Within r2SCAN+rVV10 on rev-vdW-DF2 geometries, an ordered monolayer of the phosphonic acid C4H11O3P (R-PO(OH)2 → RPO3* + H2, R = butyl) on bare Al(111) (3.63 molecules per nm², 1 per cell) (remark: not checked against measurements) is found to have a work function Φ of the uncoated substrate of 4.17 eV.

Within optB88-vdW on rev-vdW-DF2 geometries, an ordered monolayer of the phosphonic acid C10H6F17O3P (R-PO(OH)2 → RPO3H* + ½ H2, R = 1H,1H,2H,2H-perfluorodecyl) on bare WC(0001), ending in W (packing density 2.73 molecules/nm², 1 per supercell) (remark: not checked against measurements; noisy by about 0.05 eV) is found to have a work function Φ of the uncoated substrate of 5.08 eV.

An ordered monolayer of the carboxylic acid C11H5F17O2 (R-COOH → RCOO* + ½ H2, R = 1H,1H,2H,2H-perfluorodecyl) on bare (0001)-oriented titanium surface (packing density 2.25 molecules/nm², 1 per supercell) was studied in rev-vdW-DF2 (remark: not checked against measurements; r2SCAN+rVV10's magnetism here may be an artefact), where its work function Φ of the uncoated substrate equals 4.57 eV.

Within BEEF-vdW on rev-vdW-DF2 geometries, an ordered monolayer of the alkyne C20H38 (R-C≡CH → RCC* + ½ H2, R = octadecyl) on bare (111)-oriented iridium surface (packing density 3.93 molecules/nm², 1 per supercell) (remark: not checked against measurements) is found to have a work function Φ of the uncoated substrate of 5.71 eV.

An ordered monolayer of the phosphonic acid C11H25O3P (R-PO(OH)2 → RPO3H* + ½ H2, R = undecyl) on bare (111)-oriented gold surface (packing density 3.43 molecules/nm², 1 per supercell) was studied in optB88-vdW on rev-vdW-DF2 geometries (remark: not checked against measurements; noisy by about 0.05 eV; without the herringbone reconstruction), where its work function Φ of the uncoated substrate equals 5.48 eV.

An ordered monolayer of the amine C12H27N (R-NH2 → RNH2*, R = dodecyl) on bare CoSi2(111), ending in a Si-Co-Si trilayer (packing density 4.1 molecules/nm², 2 per supercell) was studied in rev-vdW-DF2 (remark: not checked against measurements), where its work function Φ of the uncoated substrate equals 5.32 eV.

Within BEEF-vdW on rev-vdW-DF2 geometries, an ordered monolayer of the thiol C10H5F17S (R-SH → RS* + ½ H2, R = 1H,1H,2H,2H-perfluorodecyl) on clean tetragonal W₂N(001) with the β-Mo₂N structure (packing density 3.64 molecules/nm², 2 per supercell) (remark: not checked against measurements) is found to have a work function Φ of the uncoated substrate of 4.18 eV.

Within r2SCAN+rVV10 on rev-vdW-DF2 geometries, an ordered monolayer of the carboxylic acid C12H22O2 (R-COOH → RCOO* + ½ H2, R = undec-10-enyl) on bare W(110) (3.54 molecules per nm², 1 per cell) (remark: not checked against measurements) is found to have a work function Φ of the uncoated substrate of 5.02 eV.

Within rev-vdW-DF2, an ordered monolayer of the amine C6H7N (R-NH2 → RNH2*, R = phenyl) on bare RuAl(110) (3.19 molecules per nm², 2 per cell) (remark: not checked against measurements; r2SCAN+rVV10's magnetism here may be an artefact) is found to have a work function Φ of the uncoated substrate of 4.95 eV.

Within optB88-vdW on rev-vdW-DF2 geometries, an ordered monolayer of the amine C4H11N (R-NH2 → RNH2*, R = butyl) on adsorbate-free θ-phase TaN(0001) with Ta as the top layer (packing density 4.48 molecules/nm², 1 per supercell) (remark: not checked against measurements; noisy by about 0.05 eV) is found to have a work function Φ of the uncoated substrate of 5.27 eV.

Within optB88-vdW on rev-vdW-DF2 geometries, an ordered monolayer of the amine C10H6F17N (R-NH2 → RNH2*, R = 1H,1H,2H,2H-perfluorodecyl) on bare (110)-oriented copper surface (packing density 3.72 molecules/nm², 2 per supercell) (remark: not checked against measurements; noisy by about 0.05 eV) is found to have a work function Φ of the uncoated substrate of 4.76 eV.

Within optB88-vdW on rev-vdW-DF2 geometries, an ordered monolayer of the alkyne C12H5F17 (R-C≡CH → RCC* + ½ H2, R = 1H,1H,2H,2H-perfluorodecyl) on bare Co(0001) (3.17 molecules per nm², 1 per cell) (remark: not checked against measurements; noisy by about 0.05 eV) is found to have a work function Φ of the uncoated substrate of 5.24 eV.

Within r2SCAN+rVV10 on rev-vdW-DF2 geometries, an ordered monolayer of the phosphonic acid C4H11O3P (R-PO(OH)2 → RPO3H* + H*, R = butyl, H* on a surface anion) on unmodified RuO₂ (110) surface (packing density 3.4 molecules/nm², 2 per supercell) (remark: not checked against measurements; r2SCAN+rVV10's magnetism here may be an artefact) is found to have a work function Φ of the uncoated substrate of 5.62 eV.

An ordered monolayer of the phosphonic acid C10H6F17O3P (R-PO(OH)2 → RPO3H* + ½ H2, R = 1H,1H,2H,2H-perfluorodecyl) on bare Ru(0001) (2.65 molecules per nm², 1 per cell) was studied in optB88-vdW on rev-vdW-DF2 geometries (remark: not checked against measurements; noisy by about 0.05 eV), where its work function Φ of the uncoated substrate equals 5.33 eV.